Calculated properties

monoclinic antimony (No. 12) | r2SCAN+D3(BJ) | average Sb-site bond length (3 nearest neighbors) 2.912 angstrom